Calculations on the reaction Ru(PhEt)(chd)* → Ru(chd)* + PhEt* on Ru(10-15) (PhEt: ethylbenzene, chd: 1,3-cyclohexadiene) with harmonic transition-state theory on RPBE//rev-vdW-DF2 (remark: a bond is so stretched that an adsorbate may be little more than its pieces; the barrier may be too low, as DFT didn't follow the whole path) yield a log10 of the forward rate constant in s⁻¹ (200 °C) of 12.1, a log10 of the forward rate constant in s⁻¹ (300 °C) of 12.3 and a log10 of the forward rate constant in s⁻¹ (400 °C) of 12.4. Calculations on BF2* → BF* + F* on Mo(110) with harmonic transition-state theory on rev-vdW-DF2 (remark: this method missed its lab check on barriers) yield a log10 of the forward rate constant in s⁻¹ (200 °C) of 9.7, a log10 of the forward rate constant in s⁻¹ (300 °C) of 10.2, a log10 of the forward rate constant in s⁻¹ (400 °C) of 10.5 and a log10 of the backward rate constant in s⁻¹ (300 °C, per site at unit coverages) of 5.8.